First-principles data

[PBE+U] CaRhCrO4 [P212121]: largest spin moment on one atom = 2.250 μB
[LDA] Fe3Co3Si2 [R3m], (0001) in-plane biaxial strain of -3%: largest spin moment on one atom = 2.808 μB
[HSE06] SrCu2B2O6 [I4/mcm], +3% biaxial strain in the (100) plane (remark: not the ground state; doubtful): largest spin moment on one atom = 0.702 μB
[PBEsol] KCr3O8 [C2/m]: largest spin moment on one atom = 2.397 μB
[r2SCAN] SrFeGe2O6 [C2/c]: largest spin moment on one atom = 3.670 μB
[PBE] Zr6Ni16Ga6Ge [Fm-3m]: largest spin moment on one atom = 0.000 μB
[PBE] NaCrZn3Si [C2/m]: largest spin moment on one atom = 3.010 μB
[HSE06] WVS4 [P-6m2]: largest spin moment on one atom = 0.988 μB
[HSE06] Hf2ZrVO8 [Cmmm], (001) in-plane biaxial strain of -2.4%: largest spin moment on one atom = 0.988 μB
[PBE] GdZnPO [R-3m], +0.5% uniaxial strain along [1-100]: largest spin moment on one atom = 6.876 μB
[PBEsol] ScBi2FeO6 [R3], under uniaxial strain of -0.75% in the [0001] direction (remark: not the ground state): largest spin moment on one atom = 3.682 μB, energy relative to the unstrained cell = 0.251 meV/atom, uniaxial stress, positive in tension = -0.883 GPa
[PBE+U] Fe6MoO12 [P1]: largest spin moment on one atom = 4.280 μB